1. beta-silicon nitride (P63/m, hexagonal), pair made of a C dopant on a N site and a P dopant on a Si site, charge +1, Cs symmetry, atom: the defect's C, with 1 P and 2 Si as neighbours: DFT (r2SCAN) single-atom (Einstein) wavenumber (stiffest axis, with all other atoms held) 910 cm-1, single-atom (Einstein) wavenumber (middle axis, with all other atoms held) 866 cm-1, single-atom (Einstein) wavenumber (softest axis, with all other atoms held) 445 cm-1
2. 4H-silicon carbide, vacancy on the Si sublattice, 4H, q = -4, Si site (4 × C at 1.88–1.89 Å): DFT (r2SCAN) Bader charge of C (mean over 4 atoms 2.1 Å from the defect's centre) -2.64 e, Bader charge of Si (mean over 12 atoms 3.0 Å from the defect's centre) 2.74 e
3. cubic silicon (Si) (Fd-3m, cubic), Sc on Si's site at the extrinsic stacking fault on (111), charge state -1: r2SCAN (VASP) Bader charge of Sc (on the site nearest the fault plane) 1.4 e, shortest Sc-Si distance (on the site nearest the fault plane) 2.551 Å, displacement of Sc off its site (on the site nearest the fault plane) 0.92 Å, Bader charge of Sc (far from the fault) 1.5 e, shortest Sc-Si distance (far from the fault) 2.595 Å, displacement of Sc off its site (far from the fault) 0.03 Å
4. amorphous SiO2 with an OH coverage of 4.1 nm⁻², etch step (*O)2SiF2 + HF(g) + H2O(g) → (*O)SiF3 + *OH + H2O(g) (HF breaking the Si-O back bond, with H2O as the proton's relay; once the site has reacted with 1 HF), initial bond lengths at one Si site: Si–F 1.57 and 1.58 Å, Si–O 1.59 and 1.61 Å, cell area 1.45 nm²: HSE06-D3(BJ)//r2SCAN+rVV10 (remark: r2SCAN+rVV10 missed its lab check on barriers; one patch of a glass that a learned potential made; one site of one small amorphous model; the surface is metastable, as it has a lower form) activation barrier (from the adsorbed state) 0.61 eV, transition-state energy (relative to the separated reactants) -0.74 eV, reverse barrier (from the adsorbed products) 0.31 eV, overall barrier (largest rise from any state to a later one, desorption included) 0.79 eV
5. cubic molybdenum (Mo) (Im-3m, cubic), solute Co on the (110) surface, unreconstructed vicinal (5 4 -1) surface, steps along [1-11], terrace width 11.5 Å, one Co per 8.1 Å of step length, Co substituting for a step-edge Mo atom: DFT-PBEsol magnetic moment of Co 0.3 μB
6. the gas-phase reaction Hf(SiCl3)Cl3 → HfCl3 + SiCl3: PBE0-D3(BJ) Hf-Si distance to the leaving ligand in the reactant 2.707 Å, total Wiberg-Mayer bond order to the leaving ligand 0.77, relaxed force constant of the bond that breaks 124 N/m, Bader charge on the leaving ligand in the reactant -0.45 e, electronic dissociation energy to unrelaxed fragments 276 kJ/mol
7. amorphous InGaZnO4 quenched at 270 K/ps, O atom (bonded to 2 In and 1 Ga at 1.88 to 2.24 Å), sample 1, generated by quenching, no defect introduced: HSE06 on r2SCAN geometries (remark: such values missed their lab check; a learned potential made the glass; the sign means little, as η is near 1) quadrupole coupling C_Q of ¹⁷O -2.92 MHz
8. tetragonal CaRh2Ge2 (I4/mmm, tetragonal): DFT (r2SCAN) (remark: not checked against measurements) share of the projected density of states at the Fermi level (Ge s orbitals) 5 %, share of the projected density of states at the Fermi level (Ge p orbitals) 35 %, share of the projected density of states at the Fermi level (Ge d orbitals) 1 %
9. perovskite-phase SrHfO3 with 1 nitrogen and 1 fluorine co-substituted for oxygen in every 8 formula units, lowest-energy configuration found, zero stress, space group P1, pseudocubic axes with a ≤ b ≤ c: DFT-PBEsol (remark: not checked against measurements; includes local shifts around the defects) mean polar displacement of Hf along a 0.009 Å, mean polar displacement of Hf along b 0.008 Å, mean polar displacement of Hf along c 0.001 Å, ionic polarization from formal charges 1.5 μC/cm²
10. gaseous Rh(PH3), name: (phosphine)rhodium: r2SCAN-D4//ωB97X-D3(BJ) (remark: not checked against measurements; a ground state's spin is unsure; more diffuse functions might bind the anion more) adiabatic electron affinity 0.51 eV, anion vertical detachment energy 0.49 eV
11. m-HfO2(-111), clean surface, ligand transfer O* + CCl4 → O-CCl3* + Cl*, which hands Cl to a top Hf atom (originally bonded to 6 O), surface unit cell of 1.31 nm²: HSE06-D3(BJ)//r2SCAN+rVV10 (remark: not checked against measurements; the ligand ends on another atom) reaction energy (from the separated reactants to the product) -3.34 eV
12. the gas-phase dissociative electron attachment e⁻ + TeEt2 → TeEt + C2H5⁻: r2SCAN-D4//ωB97X-D3(BJ) (remark: not checked against measurements) thermochemical threshold energy at 0 K 2.37 eV